{"formula": "tetragonal CaSe4Sn2Zn", "sg": "P4mm, no. 99", "case": "external pressure of 1 GPa", "xc": "rev-vdW-DF2", "density of states within about 0.2 eV of the Fermi level [states/eV per atom]": 0.212}
{"formula": "monoclinic Co5Ni", "sg": "P2/m, no. 10", "case": "ε_biax = +0.75% in the (001) plane", "xc": "WC", "density of states within about 0.2 eV of the Fermi level [states/eV per atom]": 1.097, "spin polarisation near the Fermi level [%]": -72.07, "largest spin moment on one atom [μB]": 1.710}
{"formula": "hexagonal AlCo6Ta", "sg": "P-6m2, no. 187", "xc": "DFT (PBEsol)", "density of states within about 0.2 eV of the Fermi level [states/eV per atom]": 1.312, "spin polarisation near the Fermi level [%]": -54.73, "largest spin moment on one atom [μB]": 1.004}
{"formula": "cubic NbW3", "sg": "Pm-3m, no. 221", "xc": "DFT-LDA", "density of states within about 0.2 eV of the Fermi level [states/eV per atom]": 1.421, "mean Fermi velocity [10⁵ m/s]": 3.545}
{"formula": "hexagonal AsAu2La2Sn", "sg": "P-6m2, no. 187", "case": "ε_biax = -3% in the (0001) plane", "xc": "RPBE", "density of states within about 0.2 eV of the Fermi level [states/eV per atom]": 0.964}
{"formula": "tetragonal CdCu2GeO4", "sg": "I4mm, no. 107", "xc": "MS2", "density of states within about 0.2 eV of the Fermi level [states/eV per atom]": 0.377}
{"formula": "CsCl-type AlIr", "case": "external pressure of 8 GPa", "xc": "LDA (VWN)", "remark": "doubtful", "density of states within about 0.2 eV of the Fermi level [states/eV per atom]": 0.272, "mean Fermi velocity [10⁵ m/s]": 4.524}
{"formula": "hcp Ru", "sg": "P63/mmc, no. 194", "case": "ε_biax = +1% in the (0001) plane", "xc": "optB88-vdW", "density of states within about 0.2 eV of the Fermi level [states/eV per atom]": 0.838, "mean Fermi velocity [10⁵ m/s]": 6.615, "energy relative to the unstrained cell [meV/atom]": 5.282, "mean in-plane stress, positive in tension [GPa]": 5.820}
{"formula": "trigonal GaIn2Sb3", "sg": "P3m1, no. 156", "case": "ε_biax = +3% in the (0001) plane", "xc": "DFT-LDA", "remark": "doubtful", "density of states within about 0.2 eV of the Fermi level [states/eV per atom]": 0.048}
{"formula": "CaCu5-type LaNi5", "xc": "r2SCAN meta-GGA", "density of states within about 0.2 eV of the Fermi level [states/eV per atom]": 0.688, "spin polarisation near the Fermi level [%]": -56.37, "largest spin moment on one atom [μB]": 0.431}
{"formula": "monoclinic Ge2HfIrSi2", "sg": "C2, no. 5", "case": "external pressure of 5 GPa", "xc": "DFT-LDA", "density of states within about 0.2 eV of the Fermi level [states/eV per atom]": 0.478}
{"formula": "monoclinic InPtRuSb", "sg": "Cm, no. 8", "case": "ε_biax = -1.2% in the (001) plane", "xc": "DFT (PBE)", "density of states within about 0.2 eV of the Fermi level [states/eV per atom]": 0.482, "energy relative to the unstrained cell [meV/atom]": 4.096, "mean in-plane stress, positive in tension [GPa]": -2.809}
{"formula": "HfZrWMo3", "sg": "R3m", "case": "+1.5% biaxial strain in the (0001) plane", "xc": "DFT (PBE)", "density of states within about 0.2 eV of the Fermi level [states/eV per atom]": 0.514}
{"formula": "orthorhombic MoNbSi4", "sg": "Cmmm, no. 65", "xc": "r2SCAN meta-GGA", "density of states within about 0.2 eV of the Fermi level [states/eV per atom]": 0.267}
{"formula": "hexagonal GaInN2", "sg": "P-6m2, no. 187", "xc": "DFT (PBEsol)", "density of states within about 0.2 eV of the Fermi level [states/eV per atom]": 0.024}
{"formula": "HfTi3", "sg": "Imm2", "case": "+2.4% uniaxial strain along [100], other dimensions held", "xc": "vdW-DF2", "density of states within about 0.2 eV of the Fermi level [states/eV per atom]": 1.213, "mean Fermi velocity [10⁵ m/s]": 2.429, "energy relative to the unstrained cell [meV/atom]": 5.702, "uniaxial stress, positive in tension [GPa]": 3.586}